Calculated properties

compound & symmetry & system & functional & remark & result \\
\hline
wurtzite GaN & P63mc & Li on Ga's site next to Mn on Ga's site, charge 0, spin 1, about Cs symmetry, nucleus: Ga with 4 N at 1.93 to 2.01 Å, 3.2 Å from the atom with the most spin, mean of 2 alike & PBEsol on HSE06 geometries & - & ⁶⁹Ga quadrupolar coupling constant CQ 19.0 MHz; integrated spin magnetization in the atom's Voronoi volume 0.010 electrons \\
beta-gallium sesquioxide & C2/m, no. 12 & Ge–Mg complex (Ge_Ga–Mg_Ga), charge +1, spin 1/2, on the Ga site with 4 O at a mean 1.84 Å and the Ga site with 6 O at a mean 2.00 Å, about C1 symmetry, nucleus: Ga with 4 O at 1.82 to 1.91 Å, 3.27 Å from the atom with the most spin & DD-PBE0 on HSE06 geometries & the sign means little, as η is near 1 & ⁶⁹Ga quadrupolar coupling constant CQ 26.2 MHz \\